First-principles data

In₂GaAlSb₄ [R3m] / PET-OMat-S (machine-learned potential) (remark: without LO-TO splitting) / highest-frequency Γ mode without LO–TO splitting: 299 1/cm
Y₂PbZrO₆ [R32] / MACE-MPA-0 (machine-learned potential) (remark: without LO-TO splitting) / highest-frequency Γ mode without LO–TO splitting: 623 1/cm